Computed values

[collision-limit rate theory on r2SCAN-D4//ωB97X-D3(BJ)] vapor-phase ligand metathesis of SnCl2 with BH3 giving SnHCl and BH2Cl (remark: not checked against measurements; no saddle was found, and the real rate may be far lower): log10 of an upper bound on the rate constant in cm³ molecule⁻¹ s⁻¹ (100 °C, high-pressure limit) = -15.8, log10 of an upper bound on the rate constant in cm³ molecule⁻¹ s⁻¹ (200 °C, high-pressure limit) = -14.3, log10 of an upper bound on the rate constant in cm³ molecule⁻¹ s⁻¹ (300 °C, high-pressure limit) = -13.2, log10 of an upper bound on the rate constant in cm³ molecule⁻¹ s⁻¹ (400 °C, high-pressure limit) = -12.5